First-principles data

Calculations on SiMgOxNy glass (Si:Mg = 53:47, O:N = 59:41) with r2SCAN with HSE06's shift (remark: a learned potential made the glass) yield a calculated optical band gap (Tauc) of 4.85 eV and a refractive index (633 nm) of 1.774.

Calculations on amorphous Ta60Sr40 oxide with r2SCAN with HSE06's shift (remark: a learned potential made the glass) yield a calculated optical band gap (Tauc) of 5.04 eV and a refractive index (633 nm) of 1.928.

With r2SCAN with HSE06's shift, we obtain for Al0.35B0.27Si0.26Y0.12O1.63 glass (remark: a learned potential made the glass) a calculated optical band gap (Tauc) of 6.55 eV and a refractive index (633 nm) of 1.615.

With r2SCAN with HSE06's shift, we obtain for amorphous Si50Al39Mg11 oxide (remark: a learned potential made the glass) a calculated optical band gap (Tauc) of 6.19 eV and a refractive index (633 nm) of 1.552.